Computed values

compound	space group	case	functional	remark	largest single-site spin moment (m_max) [μ_B]
europium(III) fluoride (EuF3)	Pnma	(010) surface plane, 10.5 Å thick	r2SCAN	-	5.964
FrRuF6	R-3m	(11-20) surface, 12.2 Å film	r2SCAN	-	1.836
LiNi2IO6	R3	-	SCAN+rVV10	-	1.650
BaCrO4Sr	P21/m	-	r²SCAN+rVV10	-	1.545
O8Sr3Ta2	R-3m	neutral Sr vacancy (4-fold site), 52-site supercell	r2SCAN	doubtful: the cell's symmetry or starting geometry may have kept it from a lower structure	0.432
CrCu8(110) surface	I4/mmm	10.8 Å thick	PBEsol	doubtful: the result may have an error that comes from the set-up or the analysis	3.029
AgDyTe2	P-421m	-	TASK	-	4.711
N2ScY	R3m	neutral Sc vacancy (site 2 of 4), 48-site supercell	LDA	-	0.157